DFT results

Q: What does rev-vdW-DF2//r²SCAN+rVV10 give for BF3 adsorbed on the hydroxylated α-Al2O3 (0001) surface (15.3 bridging OH nm⁻²) (adsorbed as the whole molecule, 0.73 per square nanometre) (remark: not checked against measurements)?
A: The adsorption energy (negative if bound) is -1.41 eV.

Task: estimate the r²SCAN with HSE06 band edges result for Mo on Zr's site in ZrO2 [Pca21] (remark: less sure for a partly filled d or f shell; a charge may not be stable; the host's gap may be too narrow).
Answer: transition level above valence band (-1/-2) 4.94 eV, transition level below conduction band (-1/-2) 0.55 eV, transition level above valence band (-2/-3) 5.02 eV and transition level below conduction band (-2/-3) 0.48 eV

Task: estimate the DFT (r2SCAN) result for interstitial O2 in a-Ga2O3 (charge -1, as a superoxide ion, with O bonded to Ga at 2.08 Å, Ga at 2.24 Å, and O bonded to Ga at 2.14 Å) (remark: a learned potential made the glass).
Answer: O-O bond length 1.325 Å, highest harmonic wavenumber of the defect's atoms, with the host held 1167 cm-1 and mean Bader charge of that O -0.42 e

Q: What does LAK on r²SCAN geometries give for an O atom (neighbours Ga at 1.82 Å (which has 4 O), Zn at 1.92 Å (3 O), Zn at 2.11 Å (6 O), Zn at 2.14 Å (5 O); 5.15 Å from the defect) at an O vacancy holding one H (charge 0; as H on metal; the missing O was bonded to 3 In and 1 Ga; nearest metals Ga at 1.7 Å, In at 2.0 Å, In at 2.3 Å, In at 2.5 Å and Ga at 3.4 Å) in amorphous-phase InGaZnO4 (remark: a learned potential made the glass; this form is never the stable one in HSE06)?
A: The net s spin on the atom (in its PAW sphere) is 0.005 electrons and the net p spin on the atom (in its PAW sphere) is 0.059 electrons.

Q: What does harmonic transition-state theory on rev-vdW-DF2 give for CH3N(CH3)CH2C(CH2)O* → CH3N(CH3)CHC(CH2)O* + H* on Cu(111) (remark: this method missed its lab check on barriers)?
A: The log10 of the forward rate constant in s⁻¹ (200 °C) is 6.5, the log10 of the forward rate constant in s⁻¹ (300 °C) is 7.9, the log10 of the forward rate constant in s⁻¹ (400 °C) is 8.9 and the log10 of the backward rate constant in s⁻¹ (300 °C, per site at unit coverages) is 9.4.

Q: What does transition-state theory on HSE06-D3(BJ)//r²SCAN+rVV10 give for the reaction SiH2* → Si* + H2(g) (elimination from an adsorbed fragment; the group's H leaves with one of its own H atoms) bridging neighbouring atoms of two dimers in one row (Ge and Ge) on Ge-terminated Si(001)-(2×1), clean apart from the reaction site, with Ge as the top atomic layer (in-plane supercell area 2.36 nm²) (remark: not checked against measurements; the reference surface relaxed to a lower form)?
A: The log10 of the rate constant of crossing the barrier in s⁻¹ (400 °C) is -0.6, the log10 of the rate constant of crossing the barrier in s⁻¹ (600 °C) is 2.7, the log10 of the rate constant of crossing the barrier in s⁻¹ (800 °C) is 4.8 and the log10 of the rate constant of crossing the barrier in s⁻¹ (1000 °C) is 6.2.

Q: What does scalar-relativistic CCSD(T) give for an isolated neutral Na–Te atom pair (lowest electronic state found, relative to the separated-atom limit) (remark: not checked against measurements)?
A: The interaction energy (0.7 Å apart) is 397.5 eV, the interaction energy (0.8 Å apart) is 251.8 eV, the interaction energy (0.9 Å apart) is 156.8 eV, the interaction energy (1 Å apart) is 98.35 eV, the interaction energy (1.1 Å apart) is 63.05 eV and the interaction energy (1.2 Å apart) is 41.51 eV.

Q: What does PBE0-D3(BJ) give for gaseous CdH?
A: The dipole moment is 0.71 D, the HOMO energy is -5.34 eV, the theoretical HOMO-LUMO gap is 2.91 eV, the zero-point energy is 8.5 kJ/mol, the standard entropy at 298 K is 212 J/(mol K) and the harmonic wavenumber of the strongest infrared band is 1427 cm-1.

Task: estimate the DFT (PBEsol) result for o-HfO2 (Pca2₁, polar) with 1.56% of O sites vacant and uncompensated ((001) film, ε_biaxial = -2%, Hf32O63 per cell) (remark: not checked against measurements).
Answer: theoretical band gap (counting any defect levels) 1.78 eV

Q: What does RPBE//rev-vdW-DF2 give for the reaction HBr* → Br* + H* on Si-terminated ZrSi2(021) (axes c < a < b) (remark: the saddle is mainly another motion than the bond's breaking; the reactant is unbound in this method, so this means little)?
A: The activation barrier from the adsorbed reactant is 0.09 eV.

Task: estimate the DFT (r2SCAN) result for Hf0.5Zr0.5O2 (Pca2₁) doped with Ti at 6.25% of the cation sublattice ((111) thin film, in-plane biaxial strain +1%, one Hf15Zr15Ti2O64 quasirandom supercell, homogeneous ferroelectric switching along the polar/spacer layer-exchange path) (remark: the same calculation in r2SCAN+rVV10 missed its lab check; another path to the same state is lower; real films switch at far lower fields).
Answer: intrinsic coercive field from the path's steepest slope (forward) 8.4 MV/cm and intrinsic coercive field from the path's steepest slope (backward) 8.6 MV/cm

Task: estimate the HSE06 on r²SCAN geometries result for an O atom (bonded to 3 In and 1 Zn; 2.78 Å from the defect) at an O vacancy holding one H (charge +1; as H on metal; the missing O was bonded to 4 In and 1 Zn; nearest metals Zn at 1.9 Å, In at 2.4 Å, In at 2.6 Å, In at 2.8 Å and In at 2.8 Å) in amorphous In-Zn oxide (In:Zn = 5:1) (remark: such values missed their lab check; a learned potential made the glass).
Answer: quadrupole coupling C_Q of ¹⁷O 1.47 MHz

Task: estimate the DFT (r2SCAN) result for Ta migration by the vacancy mechanism in Al3Sc [Pm-3m] (on Al's site, paired with a vacancy of Al) (remark: not checked against measurements; sensitive to the numerical settings; activation energies built on it missed their lab check).
Answer: migration barrier (in all three dimensions) 1.55 eV and top of the highest hop in which the guest moves (above the lowest guest-vacancy pair) 1.55 eV

Q: What does r²SCAN+rVV10 give for the reaction HfCp(NMe2)3 → C11H22HfN3* + H* (by C-H scission; HfCp(NMe2)3 = (cyclopentadienyl)tris(dimethylamido)hafnium) at a full inhibitor layer of hexafluoroacetylacetone (enol) (bound by Hhfac → C5HO2F6* + ½ H2; 2.0 per nm²), less one molecule per cell, on bare W(110) (1.48 nm² cell) (remark: an unconfirmed saddle)?
A: The reacting C-H distance at the transition state is 1.56 Å, the reacting H-W distance at the transition state is 1.82 Å and the reacting C-W distance at the transition state is 2.22 Å.

Task: estimate the RPBE ΔSCF on r²SCAN+rVV10 geometries result for an O atom (in HO2; bonded to H and O, and to Ti of the surface) of reacted O2 (turned into HO2 (with H from the slab, on Ti)) on TiN(111), with a full layer of O in the places of the next N, and H on one O in three (coverage 1.08 per nm²) (remark: its lab check passed, but had no case like this; an idealized termination; other products may be lower).
Answer: core-level O 1s binding energy (from the Fermi level, calibrated to one measured line) 533.19 eV

Task: estimate the binary-encounter-Bethe (BEB) theory on Hartree-Fock orbitals with an ωB97M-V threshold result for gaseous Nb(SiH3)F4 (name: tetrafluoro(silyl)niobium) (remark: not checked against measurements; Hartree-Fock's electronic state may differ from DFT's).
Answer: total electron-impact ionization cross section at 100 eV 10.8 Å², total electron-impact ionization cross section at 200 eV 9.44 Å², total electron-impact ionization cross section at 500 eV 6.03 Å² and total electron-impact ionization cross section at 1000 eV 3.79 Å²

Task: estimate the ωB97M-V//ωB97X-D3(BJ) result for the breakup of the free negative ion AlOCl⁻ into AlCl and O⁻ fragments (remark: not checked against measurements).
Answer: dissociation energy at 0 K 4.32 eV

Q: What does DFT (r2SCAN) give for a Ga atom (neighbours O at 1.82, 1.89, 1.89 and 1.91 Å; nearest metal Zn at 2.76 Å; 2.76 Å from the defect) at interstitial H (charge 0; as H on metal; nearest metals Zn at 1.7 Å, Ga at 2.8 Å, Ga at 2.8 Å, Zn at 3.0 Å and Zn at 3.1 Å) in amorphous InGaZnO_x (In/Ga/Zn molar ratio 1/3/2) (remark: a learned potential made the glass; the structure isn't a minimum in HSE06; this form is never the stable one in HSE06)?
A: The net s spin on the atom (in its PAW sphere) is -0.001 electrons, the net p spin on the atom (in its PAW sphere) is -0.002 electrons and the net d spin on the atom (in its PAW sphere) is 0.000 electrons.

Q: What does rev-vdW-DF2 give for the band of the symmetric C-H stretch of CH2 bonded to C and N (the higher in wavenumber of 2 such; one mode per cell) at the reacting site after the step O-H* + Hf(NEtMe)4 → O-Hf(NEtMe)3* + HNEtMe on α-cristobalite SiO2(101) with 4.9 single silanols per nm² (1.6 nm² cell) (remark: the product may have lower forms)?
A: The mean length of the stretching bonds is 1.110 Å.

Task: estimate the DD-RSH-CAM result for Mo on the Hf site in baddeleyite-type hafnium(IV) oxide.
Answer: distance from the Mo atom to its nearest neighbour, O (charge -1) 2.01 Å, displacement of the Mo atom from the lattice site (charge -1) 0.22 Å, distance from the Mo atom to its nearest neighbour, O (charge -4) 2.09 Å and displacement of the Mo atom from the lattice site (charge -4) 0.65 Å

Task: estimate the harmonic transition-state theory on r²SCAN+rVV10//rev-vdW-DF2 result for splitting of CHC(O)NC* into co-products CNCO* and CH* on the (10-15) face of ruthenium (remark: the same calculation in rev-vdW-DF2 missed its lab check on barriers).
Answer: log10 of the forward rate constant in s⁻¹ (200 °C) 5.6, log10 of the forward rate constant in s⁻¹ (300 °C) 6.9, log10 of the forward rate constant in s⁻¹ (400 °C) 7.8 and log10 of the backward rate constant in s⁻¹ (300 °C, per site at unit coverages) 1.5

Q: What does DFT (PBEsol) give for the band of the N-H stretch of hydrogen-bonded NH bonded to three Al (one mode per cell) at the reacting site after the step N-H* + HfCl4 → N-HfCl3* + HCl on AlN(10-10) slab with a single H adsorbed on every top-layer N and a single NH2 on every top-layer Al (0.9 nm² per periodic cell) (remark: not checked against measurements; the product may have lower forms)?
A: The infrared intensity (per cell, field normal to the surface) is 42 km/mol.

Task: estimate the r²SCAN+rVV10 result for monoclinic (P21/c) HfO2 with Mg on 3.12% of the cation sites and compensating vacancies on 1.56% of the O sites (clamped to the polar phase's (111) plane at -3% biaxial strain, in its own lowest orientation, one quasi-random Hf31MgO63 cell) (remark: the monoclinic phase is strongly distorted).
Answer: effective coordination number of Mg 5.4, mean bond length of Mg 2.072 Å, effective coordination number of Hf 6.4, mean bond length of Hf 2.104 Å, effective coordination number of O 3.3 and mean bond length of O 2.107 Å

Task: estimate the LAK result for Nb3SnS6 [P6322] (r²SCAN geometry).
Answer: ballistic conductance per area (across the (0001) plane) 0.0529 ×10¹⁵ S/m², ballistic conductance per area (across the (10-10) plane) 0.250 ×10¹⁵ S/m², ballistic conductance per area (across the (11-20) plane) 0.250 ×10¹⁵ S/m² and ballistic conductance per area (across the (10-11) plane) 0.237 ×10¹⁵ S/m²

Task: estimate the DFT (r2SCAN) result for a Zn atom (with a share of the trapped electrons; neighbours O at 2.02, 2.09 and 2.22 Å; nearest metal Zn at 2.50 Å; 5.04 Å from the defect) at interstitial H (charge -1; as a hydroxyl; nearest metals Ga at 2.4 Å, Zn at 2.6 Å, Zn at 2.6 Å, In at 2.8 Å and Ga at 2.9 Å) in amorphous InGaZnO_x (In/Ga/Zn molar ratio 2/2/1) (remark: not checked against measurements; a learned potential made the glass; it may ionize in a larger cell; metals trap two of the electrons, and in HSE06 such forms are almost never as stable as charge +1; without the cell's charged background, about 0.2 eV higher per unit of positive charge; with the core hole its sign may differ).
Answer: initial-state Zn 1s binding-energy shift (relative to its element's mean in the defect-free film) 0.63 eV and initial-state Zn 1s binding-energy shift (relative to the same atom without the defect) -0.08 eV

Task: estimate the DFT-LDA result for monoclinic P21/c Hf0.5Zr0.5O2 with uncompensated V_O on 3.12% of the O sites (film constrained in plane to the (001) net of the polar phase, biaxially strained by 0%, own lowest-energy orientation, alloy modeled by one Hf16Zr16O62 SQS) (remark: not checked against measurements).
Answer: mean static permittivity (at fixed strain) 18.9, static permittivity normal to the film (at fixed strain, with its long axis along the film's normal and its twofold axis in the film's plane) 15.6, mean optical permittivity 5.72, lowest principal static permittivity (at fixed strain) 15.5, middle principal static permittivity (at fixed strain) 19.7 and highest principal static permittivity (at fixed strain) 21.5

Task: estimate the rev-vdW-DF2 result for Mo(CH3NCH2)(ads) on Mo(111).
Answer: net Bader charge on the adsorbate -0.74 e, work function change on adsorption (one adsorbate per 1.2 nm²) -0.30 eV and highest harmonic wavenumber of the adsorbate 2986 cm-1

Q: What does CCSD(T)//ωB97X-D3(BJ) give for the gas-phase dissociation ZrMe → Zr + CH3 (remark: not checked against measurements; a ground state's spin is unsure; spin-contaminated; an atom's spin-orbit lowering may be too small)?
A: The bond dissociation energy at 0 K is 2.57 eV.

Task: estimate the DFT-LDA result for wurtzite AlN with P on 2.08% of the anion sites (stress-free, Al48PN47 cell).
Answer: static permittivity perpendicular to c (at fixed strain) 8.25 and static permittivity along c (at fixed strain) 9.85

Task: estimate the ωB97M-V/SMD//B3LYP-D4 result for the breaking of the Ge-Si bond in a cluster model of SiGe, GeH2(OH)-SiH3, on reaction with OH⁻ in the aqueous phase (explicit solvation by 3 further H2O, 1 mol dm⁻³ etchant, by an associative mechanism) (remark: this method missed its lab check).
Answer: electronic energy of the product complex relative to the separated reactants -58.5 kJ/mol

Task: estimate the DFT (r2SCAN) result for ZrOsGe [P-62m] (r2SCAN structure).
Answer: mean Fermi velocity 5.30 ×10⁵ m/s

Q: What does harmonic transition-state theory on rev-vdW-DF2 give for the reaction Hf(Cp)* + H* → Hf* + CpH* on Si-terminated HfSi(210) (axes b < c < a) (remark: this method missed its lab check on barriers; only an estimate, as no saddle converged)?
A: The log10 of the forward rate constant in s⁻¹ (200 °C, per site at unit coverages) is -18.3, the log10 of the forward rate constant in s⁻¹ (300 °C, per site at unit coverages) is -12.9, the log10 of the forward rate constant in s⁻¹ (400 °C, per site at unit coverages) is -9.1 and the log10 of the backward rate constant in s⁻¹ (300 °C, per site at unit coverages) is 7.2.